DFT results

Q: What does r2SCAN-L give for RbKH2Cl4 (I422)?
A: The energy of mixing from KHCl2 and RbHCl2 in the I4/mcm structure is 3.442 meV/atom.